| formula | symmetry | case | theory | remark | result |
|---|---|---|---|---|---|
| molybdenum | Im-3m | Ru-S complex formed by replacing two Mo atoms with one Ru and one S, 2.44 Å pair in a 108-site cell, parent sites 2.73 Å apart, 3 host atoms common to both first shells | RPBE on rescaled r²SCAN geometries | the same calculation in r2SCAN missed its lab check on indium's pairs in Cu and Ag | binding energy (positive if they attract) 0.318 eV |
| one Cl atom on free-standing monolayer 1H-WS2 with one S vacancy in the upper face | - | - | HSE06-D3(BJ) on r²SCAN+rVV10 geometries | barely checked against measurements | binding energy (at its deepest site, against the free atom, positive if bound) 3.14 eV; energy relative to ½ Cl2 (at its deepest site) -1.83 eV; energy relative to an adatom on the pristine sheet (at its deepest site) -2.38 eV |
| nickel monoaluminide | Pm-3m | F-O pair (both atoms off-center substitutionals on Ni sites), CsCl type structure, 108-site supercell, 2.57 Å apart, on lattice sites 2.86 Å apart, sharing no host neighbours, F beside 4 Al, O beside 4 Al and 1 Ni | PBEsol on rescaled r²SCAN geometries | not checked against measurements; may include binding to the vacancies beside the guests; the interaction reaches far, so further shells and periodic images may matter | binding energy (positive if they attract) 1.050 eV |
| one Cs atom on free-standing monolayer 1T-HfSe2 with two Se vacancies, one in each face and as close as they can be | - | - | r²SCAN+rVV10 | this method missed its lab check; the empty opening is metastable | binding energy (at its deepest site, against the free atom, positive if bound) 2.76 eV; energy relative to the free atom (at the transition state for passing through) 0.37 eV; energy relative to bulk Cs (at its deepest site) -1.98 eV; energy relative to bulk Cs (at the transition state for passing through) 1.15 eV; energy relative to an adatom on the pristine sheet (at its deepest site) 0.11 eV; energy relative to an adatom on the pristine sheet (at the transition state for passing through) 3.24 eV |
| one Zr atom on free-standing pristine monolayer GaSe | - | - | HSE06+rVV10 on r²SCAN+rVV10 geometries | the same calculation in r2SCAN+rVV10 missed its lab check; may not be converged; the atom pulls one of the sheet's from its place | binding energy (at its deepest site, against the free atom, positive if bound) 4.78 eV; energy relative to the free atom (at the transition state for passing through) -2.77 eV |
| iridium | Fm-3m | Al-F complex (substitutional Al and off-center substitutional F on two Ir sites), periodic simulation cell of 108 sites | DFT (r2SCAN) | this method missed its lab check on indium's pairs in Cu and Ag; may include binding to the vacancy beside F | binding energy (of the most stable configuration found, positive if they attract) 1.007 eV |
| single Y atom on suspended single-layer 1T-TiS2 with one V_S in the top face | - | - | RPBE on r²SCAN+rVV10 geometries | the same calculation in r2SCAN+rVV10 missed its lab check | binding energy (at its deepest site, against the free atom, positive if bound) 5.33 eV; energy relative to the free atom (at the transition state for passing through) -3.47 eV; energy relative to an adatom on the pristine sheet (at its deepest site) 0.47 eV; energy relative to an adatom on the pristine sheet (at the transition state for passing through) 2.34 eV |
| ruthenium | P6_3/mmc | Ta_Ru + N_i defect complex, periodic simulation cell of 96 sites | DFT (r2SCAN) | not checked against measurements | binding energy (of the most stable configuration found, positive if they attract) 0.586 eV |
| Cs single atom on defective free-standing 1H-MoTe2 monolayer with one missing Mo atom | - | - | rev-vdW-DF2 on r²SCAN+rVV10 geometries | the same calculation in r2SCAN+rVV10 missed its lab check | binding energy (at its deepest site, against the free atom, positive if bound) 2.34 eV; energy relative to the free atom (at the transition state for passing through) 1.67 eV; energy relative to an adatom on the pristine sheet (at its deepest site) -0.95 eV; energy relative to an adatom on the pristine sheet (at the transition state for passing through) 3.07 eV |
| Co | Fm-3m | C-H pair (interstitial C and interstitial H), 108-site supercell, 3.56 Å apart, sharing 1 host neighbour, C beside 6 Co, H beside 6 Co | DFT (r2SCAN) | not checked against measurements; r2SCAN overstates cobalt's moment | binding energy (positive if they attract) 0.077 eV |
| one Hf adatom on free-standing monolayer 1H-MoS2 carrying a columnar O double substitution of S | - | - | r²SCAN+rVV10 | this method missed its lab check; the atom pulls one of the sheet's from its place | binding energy (at its deepest site, against the free atom, positive if bound) 5.25 eV; energy relative to the free atom (at the transition state for passing through) -2.15 eV; energy relative to bulk Hf (at its deepest site) 1.44 eV; energy relative to bulk Hf (at the transition state for passing through) 4.54 eV; energy relative to an adatom on the pristine sheet (at its deepest site) -2.45 eV; energy relative to an adatom on the pristine sheet (at the transition state for passing through) 0.65 eV |
| single Re atom on suspended h-BN monolayer with a tetravacancy centred on one N whose 6 edge atoms are each terminated by one H | - | - | HSE06+rVV10 on r²SCAN+rVV10 geometries | the same calculation in r2SCAN+rVV10 missed its lab check; a lower state that displaces an atom of the sheet isn't counted | binding energy (at its deepest site, against the free atom, positive if bound) 0.28 eV; energy relative to an adatom on the pristine sheet (at its deepest site) -0.07 eV |
| nickel monosilicide | Pnma | Al–N complex, with Al substituting for Si and N sitting off-center in the Ni vacancy,, MnP structure, supercell of 96 lattice sites, interatomic distance 1.90 Å, site-to-site distance 2.26 Å, 1 shared host neighbour(s), N bonded to 2 Si and 1 Ni | DFT (r2SCAN) | not checked against measurements; may include binding to the vacancy beside N; the interaction reaches far, so further shells and periodic images may matter | binding energy (positive if they attract) 0.412 eV |
| copper dialuminide | I4/mcm | Si_Cu + O_i defect complex, θ structure, 96-site cell, d = 5.62 Å, no host atom neighbouring both, O with 4 Al neighbours | PBEsol on rescaled r²SCAN geometries | not checked against measurements; the lone Si has another site of nearly the same energy | binding energy (positive if they attract) -0.036 eV |
| one Sr atom on free-standing monolayer 1H-MoSe2 with two neighbouring empty Se columns | - | - | HSE06+rVV10 on r²SCAN+rVV10 geometries | the same calculation in r2SCAN+rVV10 missed its lab check | binding energy (at its deepest site, against the free atom, positive if bound) 4.45 eV; energy relative to the free atom (at the transition state for passing through) -4.03 eV; energy relative to an adatom on the pristine sheet (at its deepest site) -3.14 eV; energy relative to an adatom on the pristine sheet (at the transition state for passing through) -2.72 eV |
| copper | Fm-3m | Ni_Cu + N_i defect complex, 108-site supercell, pair separation 3.14 Å, 3 common host neighbors, N coordinated by 6 Cu | PBEsol on rescaled r²SCAN geometries | not checked against measurements | binding energy (positive if they attract) -0.064 eV |
| Sn single atom on pristine 1T-phase PtSe2 monolayer, free-standing | - | - | r²SCAN+rVV10 | this method missed its lab check; may not be converged; at its deepest site the atom has taken the place of one Pt, which it pushed off | binding energy (at its deepest site, against the free atom, positive if bound) 2.32 eV; energy relative to bulk Sn (at its deepest site) 1.07 eV |
| aluminum | Fm-3m | B-O interstitial pair, 108-site cell, pair separation 5.19 Å, no common host neighbours, B with 6 and O with 4 Al neighbours | PBEsol on rescaled r²SCAN geometries | not checked against measurements | binding energy (positive if they attract) 0.040 eV |
| single Zn atom on suspended single-layer 1T-PtS2 with one V_S in the top face | - | - | RPBE on r²SCAN+rVV10 geometries | the same calculation in r2SCAN+rVV10 missed its lab check | binding energy (at its deepest site, against the free atom, positive if bound) 0.28 eV; energy relative to the free atom (at the transition state for passing through) 1.53 eV |
| one Au atom on unsupported 1H-MoS2 monolayer at 6% biaxial tensile strain with a closest pair of S vacancies split between the two faces | - | - | RPBE on r²SCAN+rVV10 geometries | the same calculation in r2SCAN+rVV10 missed its lab check | binding energy (at its deepest site, against the free atom, positive if bound) 2.65 eV; energy relative to the free atom (at the transition state for passing through) -2.35 eV; energy relative to an adatom on the pristine sheet (at its deepest site) -2.34 eV; energy relative to an adatom on the pristine sheet (at the transition state for passing through) -2.04 eV |
| single Y atom on free-standing graphene with a six-atom vacancy (one ring removed) whose 6 edge atoms are each terminated by one F | - | - | rev-vdW-DF2 on r²SCAN+rVV10 geometries | the same calculation in r2SCAN+rVV10 missed its lab check; a lower state that displaces an atom of the sheet isn't counted | binding energy (at its deepest site, against the free atom, positive if bound) 2.27 eV; energy relative to an adatom on the pristine sheet (at its deepest site) -0.57 eV |
| Cd single atom + V_S(top) + V_S(bottom), nearest pair, in free-standing 1T-HfS2 monolayer | - | - | HSE06+rVV10 on r²SCAN+rVV10 geometries | the same calculation in r2SCAN+rVV10 missed its lab check | binding energy (at its deepest site, against the free atom, positive if bound) 1.18 eV; energy relative to the free atom (at the transition state for passing through) 0.86 eV; energy relative to an adatom on the pristine sheet (at its deepest site) -0.96 eV; energy relative to an adatom on the pristine sheet (at the transition state for passing through) 1.08 eV |
| one Cl atom on free-standing graphene with a divacancy whose 4 rim atoms each carry one H | - | - | RPBE-D3(0) on r²SCAN+rVV10 geometries | barely checked against measurements | binding energy (at its deepest site, against the free atom, positive if bound) 1.31 eV; energy relative to ½ Cl2 (at its deepest site) -0.01 eV; energy relative to an adatom on the pristine sheet (at its deepest site) -0.32 eV |
| Nb single atom + V_S(top) + V_S(bottom), nearest pair, in free-standing 1T-PtS2 monolayer | - | - | HSE06+rVV10 on r²SCAN+rVV10 geometries | the same calculation in r2SCAN+rVV10 missed its lab check; the empty opening is metastable; at its deepest site the atom has taken the place of one Pt, which it pushed off; a lower state that displaces an atom of the sheet isn't counted | binding energy (at its deepest site, against the free atom, positive if bound) 7.00 eV |